DFT results

Within HSE06 + one-dimensional multiphonon theory, Co on C's site in C (space group Fd-3m) (net spin 2 μB at charge -1 and 3 μB at charge -2) (remark: other routes probably dominate; such values missed their lab check badly, and real capture can be far faster) is found to have an electron-capture cross section of the -1 charge state at room temperature, direct multiphonon process of 3.1e-21 cm², an electron-capture cross section of the -1 charge state at 150 K, direct multiphonon process of 1.6e-22 cm², an electron-capture cross section of the -1 charge state at 450 K, direct multiphonon process of 2e-20 cm², a direct multiphonon electron capture coefficient at room temperature for the defect in charge state -1 of 5.1e-14 cm³/s and a local Arrhenius activation energy of the electron-capture cross-section σ_n at about 300 K, trap charge -1 before capture of 0.12 eV.